r²SCAN+rVV10 predicts that the reaction Zn-O + H2O → Zn-OH + H-O of one molecule with one Zn-O bond in amorphous ZnSnO3 (at one 2.06 Å bond picked as typical, with the attacked Zn bonded to 5 O, and the leaving O to 2 Sn and 2 Zn at angles of 104°, 109° and 110° to the bond, in the product) (remark: a learned potential made the glass; other bonds change too) has a Bader charge of the attacked Zn of 1.31 e, a Bader charge of the leaving O of -1.27 e, a Bader charge of the molecule's O of -1.27 e and a Bader charge of the transferred H of 0.63 e. r²SCAN+rVV10 gives the reaction Zn-O + NH3 → Zn-NH2 + H-O of one molecule with one Zn-O bond in amorphous InGaZnO4 (at one 1.97 Å bond picked as typical, with the attacked Zn bonded to 5 O, and the leaving O to 1 Zn and 3 In at angles of 92°, 115° and 139° to the bond, in the product) (remark: a learned potential made the glass; other bonds change too; the attacked bond doesn't fully break) a Bader charge of the attacked Zn of 1.25 e, a Bader charge of the leaving O of -1.32 e, a Bader charge of the molecule's N of -1.35 e and a Bader charge of the transferred H of 0.64 e.